First-principles data

Calculations on a surface Ge atom (bonded to 4 Ge, and to Zr of the adsorbate; 1.7 Å below the adsorbate-free surface's top heavy atom) beside the adsorbed product of the step Zr(NMe2)4 → Zr(NMe2)3* + NMe2* on bare Ge(100) p(2×2) surface with tilted dimers (coverage 0.78 × 10¹⁴ cm⁻²) with PBEsol ΔSCF on r2SCAN+rVV10 geometries (remark: its lab check passed, but had no case like this; a 3p hole stands in for the 3d one; the product may have lower forms) yield a BE(Ge 3d5/2) relative to E_vac of the surface prior to adsorption (single-line experimental calibration) of 33.77 eV and a binding energy offset of the germanium 3d5/2 photoemission peak from the substrate's own peak of -0.05 eV.